Computed values

With LAK on r2SCAN geometries, we obtain for an O atom (bonded to 1 In and 3 Zn; 3.55 Å from the defect) at an O vacancy (charge 0; the missing O was bonded to 3 In and 1 Zn; nearest metals Zn at 1.6 Å, In at 2.1 Å, In at 2.3 Å, In at 2.8 Å and In at 2.9 Å) in a-InGaZnO (In:Ga:Zn = 5:1:6) (remark: such values missed their lab check; a learned potential made the glass) a nuclear quadrupole coupling constant C_Q of ¹⁷O of -1.59 MHz. With optB86b-vdW on r2SCAN geometries, we obtain for Ir on Si's site in Ti5Si3 [P63/mcm] (rich limits set by the pure elements or spontaneous vacancies, ignoring other compounds) (remark: not checked against measurements) a solution energy of Ir under Ti-rich conditions, relative to bulk Ir of -1.28 eV and a solution energy of Ir under Si-rich conditions, relative to bulk Ir of 0.79 eV.